DFT results

B2 PdAl [Pm-3m, #221] by GGA-PBEsol => formation energy -0.90 eV per atom [experiment: PdAl (phase not stated): formation enthalpy = -180 kJ/mol]